Q: What does r2SCAN+rVV10 give for MoZrTi2Se8 in P2/m?
A: The net magnetization is 0.17 μ_B/atom.

Experimentally, unstrained SnSe (Pnma) has a refractive index of 3.8 (at 589 nm).
Q: What does DD-RSH-CAM give for α-SnSe in Pnma (+2.4% shear strain between [100] and [010])?
A: The lowest photon energy hν with α ≥ 10 μm⁻¹ is 1.615 eV, the reflectance at 589 nm is 47.51 %, the real refractive index (589 nm) is 4.891, the imaginary refractive index (589 nm) is 1.601, the real refractive index (193 nm) is 1.018 and the imaginary refractive index (193 nm) is 2.336.